Calculations on AuTaN<sub>2</sub> (space group #166) with r2SCAN yield a density of 12.61 g/cm³, an energy relative to competing phases of 255 meV per atom and a cohesive energy of 5.80 eV/atom.
Calculations on the (210) face of Ge<sub>20</sub>Si<sub>3</sub> (space group #223) (slab: large) with the study of adsorption in HSE06+D4 (starting from r2SCAN's structures) (remark: at this coverage) yield an energy change on hydrogen adsorption using the HSE06 hybrid functional with Grimme's D4 dispersion of -0.66 eV.
Calculations on the (110) face of Al<sub>2</sub>WO<sub>6</sub> (space group #136) with r2SCAN+U yield a VBM depth below vacuum of 7.76 eV.
Calculations on TlBi15O8F32 (space group P1) with a fit to the RPA's screening (on r2SCAN's bands) yield an inverse screening length of 1.34 Å⁻¹.
Calculations on BaIrSn<sub>2</sub>Ge (space group #107) with r2SCAN yield a shear modulus μ of 38 GPa and a modulus of elasticity in tension of 96 GPa.
Calculations on NdZnAsO (space group #186) with the study of doping limits (r2SCAN, against HSE06's band edges) yield an n-type pinning energy below the CBM of 0.25 eV and an E<sub>pin</sub>(p-type) − E<sub>VBM</sub> of -0.57 eV.
With r2SCAN+rVV10, we obtain for Bi<sub>2</sub>ZnTe<sub>2</sub>S<sub>2</sub> (space group #166) a magnetic moment per atom of 0.00 μB/atom.
With DD-r2SCANH with spin-orbit coupling, we obtain for MgZn<sub>3</sub>O<sub>4</sub> (space group #8) an offset of the lowest direct gap above the band gap computed with DD-r²SCANH of 0.00 eV.
Calculations on Mg5Co2Ti7N14 (space group C2/m) with r2SCAN yield an incompressibility of 216 GPa.
Calculations on Cu<sub>23</sub>O<sub>12</sub> (space group #164) with r2SCAN yield an incompressibility of 101 GPa.
Calculations on CuAl<sub>3</sub>P<sub>2</sub>Se<sub>2</sub> (space group #115) with DD-r2SCANH with spin-orbit coupling yield an offset of the lowest direct gap above the band gap computed with DD-r²SCANH of 0.00 eV.
With r2SCAN, we obtain for TaIr<sub>2</sub>Ga<sub>2</sub> (space group #139) an incompressibility of 181 GPa.
With HSE06, we obtain for molybdic oxide (space group #19) a calculated band gap E<sub>g</sub> of 3.06 eV. Experimentally, MoO3 (α, orthorhombic) has a band gap of 3.0 eV (bulk, approximate value).
Calculations on CaIn<sub>2</sub>As<sub>2</sub> (space group #166) with r2SCAN yield a density of 5.18 g/cm³, an energy relative to competing phases of -51 meV per atom and a cohesive energy of 3.30 eV/atom.
With r2SCANh, we obtain for cubic strontium stannate a formation energy from the elements of -2.45 eV/atom.
Calculations on Mg<sub>45</sub>Cd<sub>3</sub>N<sub>32</sub> (space group #146) with HSEsol yield a magnetic moment per atom of 0.00 μB/atom.
With r2SCAN+D4, we obtain for AlSiTe (space group #166) an incompressibility of 31 GPa.
Calculations on BPH (space group Cm) with HSE06 yield a calculated band gap E<sub>g</sub> of 2.94 eV.
Calculations on Sc4Ru7As6 (space group Im-3m) with r2SCAN yield a formation energy from the elements of -0.87 eV/atom.
With r2SCAN+U+rVV10, we obtain for CuTcAsO7 (space group P-1) a cell volume per atom of 12.1 Å³ per atom.
With DD-r2SCANH with spin-orbit coupling, we obtain for Cd<sub>4</sub>ZnTe<sub>5</sub> (space group #160) an offset of the lowest direct gap above the band gap computed with DD-r²SCANH of 0.00 eV.
With HSE06, we obtain for Zn<sub>2</sub>Ta<sub>2</sub>NF<sub>11</sub> (space group #69) (spin-restricted) a calculated band gap E<sub>g</sub> of 5.09 eV.
With r2SCAN+rVV10, we obtain for the (010) face of diphosphorus triselenide (space group #14) a VBM depth below vacuum of 5.66 eV.
Calculations on Ni<sub>2</sub>Te<sub>3</sub> (space group #167) with r2SCAN yield a cell volume per atom of 21.6 Å³ per atom.